First-principles data

r2SCAN+rVV10 predicts that orthorhombic bismuth metasilicate in Cmc21, #36 has a theoretical density of 7.97 g/cm³, an energy above the convex hull of competing phases of 2 meV per atom and a cohesive energy of 5.07 eV per atom.
GGA-PBE gives orthorhombic Au4Cs2Sr in Pbam, #55 a theoretical density of 6.63 g/cm³, an energy above the convex hull of competing phases of 151 meV per atom, a cohesive energy of 2.53 eV per atom and a DOS at E_F of 0.05 per eV per atom.
r²SCAN predicts that orthorhombic B5Ir2RhW2 in Imm2, #44 has a theoretical density of 14.27 g/cm³, an energy above the convex hull of competing phases of 12 meV per atom, a cohesive energy of 7.03 eV per atom and a DOS at E_F of 0.29 per eV per atom.
GGA-PBE predicts that BaSc2Ac2O7 in I4/mmm has a theoretical density of 7.16 g/cm³ and a cohesive energy of 6.62 eV per atom.
r²SCAN predicts that tetragonal ClFeO3Sr2 in P4/nmm, #129 has a theoretical density of 4.73 g/cm³, an energy above the convex hull of competing phases of -24 meV per atom and a cohesive energy of 5.21 eV per atom.
r²SCAN gives monoclinic BaLu3N5Zr in P21/m, #11 a theoretical density of 9.53 g/cm³, an energy above the convex hull of competing phases of 83 meV per atom and a cohesive energy of 6.24 eV per atom.
r²SCAN gives monoclinic H3Ni2O4 in C2/m, #12 a theoretical density of 4.33 g/cm³, an energy above the convex hull of competing phases of 34 meV per atom and a cohesive energy of 4.13 eV per atom.
r2SCAN+U gives tetragonal MnNi4O5 in I4/mmm, #139 a theoretical density of 6.45 g/cm³ and an energy above the convex hull of competing phases of 20 meV per atom.